At the r2SCAN level, Be1 N1 Ta3 (space group Cmcm) (wavelength: 633, thickness: 10) shows a chroma C* of 4, a solar absorptance α_s (flat surface) of 45 %, a visible light transmittance of a film 10 nm thick of 24 %, a width of the hyperbolic energy window of 0.00 eV and a reflectivity difference ΔR between polarisations at λ = 633 nm of 3 points.
At the r2SCAN level, Ni1 P1 Zr1 (space group P6₃/mmc) (wavelength: 633, thickness: 10) shows a chroma C* of 3, a solar absorptance α_s (flat surface) of 52 %, a visible light transmittance of a 10 nm thick film of 31 % and a width of the hyperbolic energy window of 0.00 eV.
At the r2SCAN level, palladium diarsenide (space group Pnnm) (wavelength: 633, thickness: 10) shows a chroma C* of 3, a solar absorptance α_s (flat surface) of 44 %, a visible light transmittance of a 10 nm thick film of 17 % and a width of the hyperbolic energy window of 0.00 eV.